{"compound": "TlBaLaWO6", "space_group": "F-43m", "method": "r2SCAN meta-GGA", "ΔHf [eV/atom]": -2.70}
{"compound": "EuIr2Ga2", "space_group": "I4/mmm", "method": "r2SCAN meta-GGA", "elastic shear modulus [GPa]": 52, "tensile modulus [GPa]": 136}
{"compound": "SrN (strontium mononitride)", "space_group": "P-62m", "method": "r2SCAN meta-GGA", "density ρ [g cm⁻³]": 4.84, "energy relative to competing phases [meV per atom]": 221, "cohesive energy Ec [eV/atom]": 3.75}
{"compound": "NaLi5(CO3)3", "space_group": "Pm", "method": "HSE06 hybrid DFT", "theoretical energy band gap [eV]": 6.63}